r2SCAN+rVV10 run on NaInGeSe4(101) surface (I-4) finished: surface energy γ = 0.47 J m⁻²
r2SCAN meta-GGA run on Ir3Si (I4/mcm) finished: mass density = 18.31 g/cm³, energy above the convex hull of competing phases = 29 meV atom⁻¹, cohesive energy per atom = 6.91 eV atom⁻¹, total DOS at the Fermi energy = 0.58 per eV per atom [measured: density = 18.511 g/cm³ (X-ray)]
r2SCAN meta-GGA run on Mn3Bi (Cmcm) finished: bulk elastic modulus = 62 GPa
r2SCAN meta-GGA run on Ba3Ga3N5(100) surface (C2/c) finished: surface energy γ = 0.62 J m⁻²
HSE06 hybrid DFT run on NaGdMnTiO6 (Pc) finished: calculated lowest direct bandgap = 3.18 eV, bandgap calculated with spin–orbit coupling (SOC) = 3.14 eV
Meep, on r2SCAN run on Y5ZnSb4 (I4/m), gap: HSE06, wavelength: 365, period: 100, width: 30, height: 150 finished: wire-grid polarizer extinction ratio at 365 nm = 23.7 dB, wire-grid transmittance T at λ = 365 nm = 66 %
DD-r2SCANH with spin-orbit coupling run on cesium metazirconate (Cmcm) finished: minimum direct energy gap less the fundamental gap with the dielectric-dependent hybrid DD-r²SCANH = 0.00 eV
r2SCAN meta-GGA run on MnAg3 (P4/mmm), (110) surface finished: work function = 4.10 eV
PBEsol with the coupling to phonons run on Ti2Pt15Sn3 (R-3m) finished: electronic specific heat coefficient γ = 14.89 mJ/(mol K²)
Boltzmann equation in r2SCAN+U run on CaMo2O4 (Pnma), temperature: 300 (remark: without scattering by spins) finished: average lattice thermal conductivity at 300 K from the Boltzmann transport equation with r2SCAN+U = 9.74 W/(m K), lattice thermal conductivity along the least conductive direction at 300 K (r2SCAN+U) = 5.65 W/(m K), κL,max/κL,min (r2SCAN+U, 300 K) = 2.7
r2SCAN meta-GGA run on hexagonal diamond Si (P63/mmc), (10-11) surface finished: surface energy γ = 1.58 J m⁻² [measured: Si (Fd-3m): surface energy = 1.24 J/m²]
r2SCAN meta-GGA run on ScPtAl2 (Cmcm) finished: mass density = 7.06 g/cm³, energy above the convex hull of competing phases = -22 meV atom⁻¹, cohesive energy per atom = 5.27 eV atom⁻¹, total DOS at the Fermi energy = 0.37 per eV per atom
DFT (PBEsol) run on KTlSc3Te6 (C2) finished: formation energy = -1.04 eV atom⁻¹
r2SCAN meta-GGA run on Na4Ca2O (P-3m1) finished: formation energy = -0.80 eV atom⁻¹
r2SCAN+rVV10 run on HgSnS(10-1) surface (P21/m) finished: surface energy γ = 0.23 J m⁻²
r2SCAN meta-GGA run on ZrMnCo4Zn2 (R-3m) finished: formation energy = -0.09 eV atom⁻¹
r2SCAN meta-GGA run on Nb2Zn3Ga3 (Fmmm), (010) surface finished: surface energy γ = 1.45 J m⁻²
Boltzmann equation in r2SCAN+U run on Na2PbNiO4 (Pbcm) (remark: without scattering by spins) finished: lattice thermal conductivity anisotropy κ_max/κ_min at 300 K (r2SCAN+U, BTE) = 1.45, κ_lat along the lowest-conductivity axis (T = 300 K, BTE, r²SCAN+U) = 3.22 W/(m K), κl,avg at T = 300 K from r²SCAN+U = 4.05 W/(m K)
HSE06 hybrid DFT run on Ga2Ge2O7 (C2/m) finished: formation energy = -1.75 eV atom⁻¹
r2SCAN with the gap of HSE06, with independent particles run on Ca2LuTaN4 (P2/c) finished: 193 nm k value of the film = 1.03, film RI at 193 nm = 2.43
vdW-DF-cx run on 3R-molybdenum(IV) telluride finished: calculated band gap = 0.71 eV [measured: MoTe2 (2H, P63/mmc): band gap = 1.0 eV]
r2SCAN+rVV10 run on tetragonal TlInSe2 (I4/mcm) finished: mass density = 7.11 g/cm³, energy above the convex hull of competing phases = -41 meV atom⁻¹, cohesive energy per atom = 3.27 eV atom⁻¹ [measured: density = 7.18 g/cm³ (tetragonal, single crystal, 293 K)]
HSE06 hybrid DFT run on MgAs2O6 (P-31m) finished: formation energy = -1.66 eV atom⁻¹
r2SCAN meta-GGA run on B22P3Se4 (P-3m1) finished: formation energy = -0.25 eV atom⁻¹
r2SCAN meta-GGA run on ZnGa2ZrN4(110) surface (I-42m) finished: surface energy γ = 1.71 J m⁻²
HSE06, with r2SCAN's spin-orbit correction run on ordered Sn0.5Si0.5O2 (P-1), wavelength: 248, thickness: 2000, diameter: 80, bias: 5, gap: HSE06, bands: semilocal finished: calculated band gap energy Eg of the photodiode material = 3.35 eV
r2SCAN+DMFT at 600 K with a fixed double counting, paramagnetic, with an assumed rate for phonons run on CrFe3Si4 (R3), double counting: fixed, bands: r2scan, kelvin: 600 finished: DMFT resistivity at 600 K = 243 micro-ohm cm
r2SCAN, averaged at 300 K, over all directions run on CsSrI3 (Cmcm) finished: average hole effective mass = 2.80 m0
r2SCAN meta-GGA run on Sc7B8O3 (P-6m2) finished: formation energy = -1.69 eV atom⁻¹
G0W0@r2SCAN, with spin-orbit coupling where it matters, at 300 K run on 8H-SiC (P63mc) finished: DOS mass of holes mdh from G0W0 quasiparticle bands = 1.76 m0
r2SCAN meta-GGA run on AuHgCd2 (I4/mmm), (211) surface finished: work function = 4.22 eV
Boltzmann equation in r2SCAN+rVV10, with Si's mass set to 72.6 run on SnSi (F-43m), temperature: 300, mass of: Si, mass: 72.6 finished: relative coherence contribution to the lattice thermal conductivity at 300 K (BTE, r2SCAN, one element's mass changed) = 0.65 %, r2SCAN BTE 4ph share of heat-carrying phonon scattering at T = 300 K with mass substitution on one element = 12.9 %, phonon mean free path at 50% cumulative lattice thermal conductivity at 300 K (BTE, r2SCAN, one element's mass changed) = 448.0 nm, lattice thermal conductivity along the a axis at 300 K from the Boltzmann transport equation in r2SCAN with the atomic mass of one element changed = 50.57 W/(m K), b-direction κph at 300 K from the Peierls–Boltzmann equation at the r²SCAN level, with one element assigned a different atomic mass = 50.57 W/(m K), κph ∥ c (300 K, phonon BTE, DFT-r2SCAN, modified mass for one element) = 50.57 W/(m K)